r2SCAN meta-GGA gives orthorhombic Ba2 Cu1 Si1 [Amm2] an absorptive part of the interband relative permittivity at 0.5 eV of 8.9, an absorptive part of the interband relative permittivity at 0.75 eV of 9.7, an absorptive part of the interband relative permittivity at 1 eV of 11, an absorptive part of the interband relative permittivity at 1.25 eV of 11, an absorptive part of the interband relative permittivity at 1.5 eV of 10 and an absorptive part of the interband relative permittivity at 2 eV of 15.

r2SCAN meta-GGA gives rhombohedral Hf3 Mg1 N8 Zr4 [R-3m] an absorptive part of the interband relative permittivity at 3 eV of 1.6 and an absorptive part of the interband relative permittivity at 5 eV of 3.2.